DFT results

Calculations on Ca2BiI (R-3m) with DFT (PBEsol) yield a mh* (harmonic average over directions) of 0.340 m_0, a Voigt–Reuss–Hill shear modulus of 14.78 GPa, a Young's modulus (Voigt–Reuss–Hill average) of 37.34 GPa, a second-order elastic constant C11 of 50.14 GPa and a second-order elastic constant C12 of 17.94 GPa.